formula; system; functional; length of its F-Si bond to the surface (before the kick) [Å]; Bader charge of the kicked F (before the kick) [e]
H-terminated Si(111) (one H per surface Si) after addition of 1.7 HF per nm²; recoil ejection of F from the surface, F atom 0.10 Å below the topmost atom, with 1 F-Si bond to the surface, recoil along the outward surface normal, 1.15 nm² cell, 0 K; r2SCAN; 1.60; -0.85